Simulation summary

Task: estimate the BEEF-vdW (Quantum ESPRESSO, free layers: 2, k points: 12, layers: 4) result for oxygen chemisorbed on a one-atom-thick platinum overlayer on the (111) face of palladium at +2 percent strain.
Answer: ΔE_ads(O, 1/2 → 1 ML) 0.34 eV

Q: What does r²SCAN (our DFT code, free layers: 2, k points: 12, layers: 4) give for O/Al(1 ML)/Os(0001)?
A: The ΔE_ads(O, 1/2 → 1 ML) is -5.03 eV.

Q: What does r²SCAN (our DFT code, four layers) give for O on the Ru(0001)-supported Ir monolayer with an interlayer of Os?
A: The ΔE_ads(O, 1/2 → 1 ML) is -0.16 eV.

Task: estimate the RPA (GPAW, free layers: 2, k points: 12, layers: 4) result for oxygen on the (111) face of platinum subjected to +7% strain.
Answer: ΔE_ads(O, 1/2 → 1 ML) -0.53 eV